We ran r2SCAN+rVV10 on one H2 molecule on free-standing graphene with a 10-atom vacancy cluster (two fused rings) edged by 8 C-H groups (one H per rim carbon) (physically adsorbed) and found that its distance of its centre of mass from the sheet's mid-plane is 1.96 Å, its lateral distance of its centre of mass from the defect's centre is 0.17 Å, its acute angle between the molecule's axis and the sheet's normal is 79 degrees, its Bader charge of the molecule is 0.00 e, its shortest distance from the molecule's H to the sheet's H is 2.66 Å and its shortest distance from the molecule's H to the sheet's C is 3.37 Å.